Formula & Space group & Functional & Critical temperature Tc of the order–disorder transition [K] & T for full site disorder (MLIP-based CE, DFT-scaled) [K] & Antisite fraction at 1000 K (MLIP cluster expansion scaled to DFT) [%] & DFT-scaled ordering energy (ML potential cluster expansion) [meV per atom] \\
\hline
chalcopyrite ZnSiAs2 & I-42d & PET-MAD scaled to r²SCAN+rVV10, in a cluster expansion on structures that the potential relaxed and DFT didn't & 2149 & 2217 & 0.0 & 106 \\
chalcopyrite CdGeAs2 & I-42d & PET-MAD scaled to r²SCAN+rVV10, in a cluster expansion on structures that the potential relaxed and DFT didn't & 2323 & 2358 & 0.0 & 97 \\